Calculated properties

MgZrIrIn (F-43m) / r²SCANh / atomic volume: 18 Å^3/atom
InGa2AlO6 (R-3), under 5 GPa / r2SCAN / relative volume change: -2.529 %
Al4SnSb (P4/mmm) / vdW-DF2 / enthalpy of formation: 0.2 eV atom⁻¹
KNa2PO4 (I-42m) / r2SCAN / enthalpy of formation: -2.4 eV atom⁻¹
Al4HfTiO10 (Amm2) / HSE06 / CBM effective mass: 3.58 mₑ
BaIrRhO6 (P312), ε_[0001] = -0.5%, uniaxial / r2SCAN / electronic density of states near the Fermi level (within about 0.2 eV): 0.463 states/eV per atom / energy difference ΔE with respect to the unstrained lattice: 0.096 meV/atom / axial stress under uniaxial loading (tensile positive): -0.382 GPa
Sc2AlN3 (Immm) / r2SCAN / computed band gap E_g: 0.9 eV
Sc5Au (C2/m) / r²SCAN+D3(BJ) / electronic density of states near the Fermi level (within about 0.2 eV): 1.246 states/eV per atom